Calculated properties

DFT-r2SCAN predicts that a self-supporting film (orientation (111), thickness 0.62 nm) of Cu (space group Fm-3m) (3 atomic planes, ordered array of 9 H adatoms per nm² on the upper surface) has a density of states at the Fermi level (per atom of the conductor) of 0.236 states/(eV atom).